SiO₂(101) (α-cristobalite, 4.9 single silanols/nm²), reaction O-SiH3* + iPrOH → O-SiH2(OiPr)* + H2 (co-reactant's ligand exchange; following O-H* + SiH3(NiPr2) → O-SiH3* + HNiPr2; the grafted Si is bonded to one O of the surface), simulation box cross-sectional area: 1.63 nm2 by r2SCAN+rVV10 => position of the slab's highest filled level on the vacuum scale following the reaction and release of any volatile product -7.34 eV, vacuum-aligned lowest empty level of the slab after reaction and purge of any gaseous product -1.18 eV, Δμz per cell (z outward, surface after the step minus surface before, any gaseous product removed) 0.25 e Å
thermal ALD of MoSi2 on Mo/Si-terminated tetragonal MoSi2(110) from Mo((CH3)3CN)2(N(CH3)2)2, then SiCl4, then H2, doses: 10 Pa for 2 s then 100 Pa for 10 s then 100 Pa for 10 s, with 5 s purges by a mean-field microkinetic model on RPBE//rev-vdW-DF2 (worse than guessing on published processes) (remark: this model missed its lab check; growth from the precursor alone may be false; the model has no sink for the precursor's carbon, so any that stays limits growth; some by-products' volatility is assumed; saturation is unsure, as dense layers rebuild the surface; no growth of MoSi2; that may be false, as this functional puts deposition too far uphill) => net number of Mo atoms deposited per unit area per cycle at 100 °C 0.00 atoms/nm², net number of Si atoms deposited per unit area per cycle at 100 °C -0.10 atoms/nm², net number of Mo atoms deposited per unit area per cycle at 200 °C 0.00 atoms/nm², net number of Si atoms deposited per unit area per cycle at 200 °C 0.00 atoms/nm², net number of Mo atoms deposited per unit area per cycle at 300 °C 0.00 atoms/nm², net number of Si atoms deposited per unit area per cycle at 300 °C 0.00 atoms/nm²
clean (100) surface of TiN, surface Ti atom (bonded to 5 N, and to Si of the adsorbate; level with the adsorbate-free surface's top heavy atom) beside intact adsorbed SiH3, adsorbate coverage of 0.86 per nm² by r2SCAN on r2SCAN+rVV10 geometries => ground-state Bader charge of Ti 1.79 e, final-state Bader charge of Ti, including the core-hole charge 1.41 e
protonolysis reaction HfF₄ + (CH₃)₃CNH₂ → Hf((CH₃)₃CNH)F₃ + HF in the gas phase by collision-limit rate theory on ωB97M-V//ωB97X-D3(BJ) (remark: this method missed its lab check on rates; no saddle was found, and the real rate may be far lower) => log₁₀ of the upper-bound fraction of reactive collisions at 100 °C (infinite-pressure limit) -14.2, log₁₀ of the upper-bound fraction of reactive collisions at 200 °C (infinite-pressure limit) -11.4, log₁₀ of the upper-bound fraction of reactive collisions at 300 °C (infinite-pressure limit) -9.6, log₁₀ of the upper-bound fraction of reactive collisions at 400 °C (infinite-pressure limit) -8.3
bimolecular gas-phase exchange ReF₆ + AlH(CH₃)₂ → ReHF₅ + Al(CH₃)₂F by PBE0-D3(BJ)//ωB97X-D3(BJ) (remark: not checked against measurements; strong spin-orbit coupling is left out) => transition-state enthalpy at 298 K relative to the separated reactants, doublet path, step 2 of 2 -127.1 kJ/mol
regular O atom near the interface of Al2O3 on cation-terminated In0.5Ga0.5As(001), 0.8 Å into the amorphous Al2O3 from interface 2, the lower cation-terminated (001) face of In0.5Ga0.5As against Al2O3, total charge +1, reaction: H in a bond of the channel → H on the interface's O by r2SCAN + harmonic transition-state theory (remark: one path at one site in one model; the bonds that change differ from those named; the products have a lower arrangement; only H's modes are counted; no tunnelling; not checked against measurements) => KIE (kH/kD) of the reverse reaction at 125 °C 5.3, KIE (kH/kD) of the reverse reaction at 400 °C 2.8
amorphous mixed oxide of indium, gallium and zinc in the atomic proportions 3:2:1, O atom (bonded to 1 In and 2 Ga at 1.85 to 2.09 Å), quenched structure 8, no defects by LAK on r2SCAN geometries (remark: such values missed their lab check; a learned potential made the glass) => C_Q(¹⁷O) 4.42 MHz
N₂H₄* → NH₂NH* + H* on Ru(0001) with 1.3 2,4-dimethylpentadienyl ligands per nm² preadsorbed, 1.59 nm² cell, dmpd: 2,4-dimethylpentadienyl by optB88-vdW//rev-vdW-DF2 (remark: the same calculation in rev-vdW-DF2 missed its lab check on clean surfaces' barriers; any barrier to entering the layer is left out) => ETS relative to the gas-phase reactant -0.52 eV
wurtzite (B4) ZnO with a bare (101̄0) surface, N atom (in C6H18N3Zr; bonded to 2 C and Zr) of the adsorbed product of the step Zr(NMe2)4 → Zr(NMe2)3* + NMe2*, adsorbate coverage of 0.75 per nm² by HSE06 ΔSCF on r2SCAN+rVV10 geometries (remark: its lab check passed, but had no case like this; the product may have lower forms) => N 1s core ionization energy (relative to the vacuum level of the surface with no adsorbate, calibrated using one experimental peak) 403.29 eV
cubic SiC (F4̄3m), substitutional Mg on the Si site at a perfect screw dislocation, Burgers vector 1/2⟨110⟩, line along ⟨110⟩, core structure: glide set, reconstructed with a double period, one defect per 12.3 Å of line by dielectric-dependent r2SCAN hybrid on r2SCAN geometries (remark: the same calculation in r2SCAN missed its lab check in Si) => segregation energy from the bulk (charge state -1) to the dislocation core (charge state 0), Fermi level at mid-gap, sign chosen so that positive means attraction 1.98 eV
amorphous mixed oxide of indium, gallium and zinc in the atomic proportions 1:3:2, O atom (bonded to 1 In and 2 Ga; to 1 In, 1 Ga and 1 Zn without the defect; 3.33 Å from the defect) at an O vacancy (charge +2; the missing O was bonded to 1 In, 2 Ga and 1 Zn; nearest metals In at 2.0 Å, Ga at 2.3 Å, Zn at 2.4 Å, Ga at 2.4 Å and In at 2.7 Å) by LAK on r2SCAN geometries (remark: such values missed their lab check; a learned potential made the glass; includes a lasting rearrangement of the glass) => C_Q(¹⁷O) 3.74 MHz
clean GaN(10-10), reaction N2H4(g) → NH2* + NH2* (dissociative adsorption; NH2 goes to the Ga atom and NH2 to the N atom) at two top atoms that face each other across a trough (bare Ga and bare N), 1.32 nm² cell by rev-vdW-DF2//r2SCAN+rVV10 (remark: not checked against measurements) => precursor-state adsorption energy before reaction (negative = bound) -2.01 eV, reaction energy relative to the separated reactants -1.56 eV